1. AgRhS2 [P-3m1]: r²SCAN volume 17.2 Å³/atom
2. Pb2SSeSnTe [No. 38]: r2SCAN+SOC volume 30.0 Å³/atom
3. O6PbSrTi2 [No. 25]: r²SCAN volume 12.4 Å³/atom
4. O6RuTaV [No. 102]: r2SCAN+rVV10 calculated band gap 0.00 eV